Q: What does r2SCAN+rVV10 give for a ScAs(100)/HgF2(110) stack, fit 2?
A: The shortest interatomic distance across the interface is 2.01 Å and the interfacial dipole is -1.24 eV.

Task: estimate the r2SCAN+rVV10 result for an Al(110)/Li3Sb(111) stack, fit 2.
Answer: shortest interatomic distance across the interface 2.64 Å and interfacial dipole 1.38 eV

Q: What does r2SCAN+rVV10 give for a Sm(0001)/BaF2(111) stack?
A: The shortest interatomic distance across the interface is 2.39 Å and the interfacial dipole is 1.82 eV.

Task: estimate the r2SCAN+rVV10 result for a TaSi2(0001)/ZrS2(0001) stack.
Answer: shortest interatomic distance across the interface 2.37 Å and interfacial dipole -1.02 eV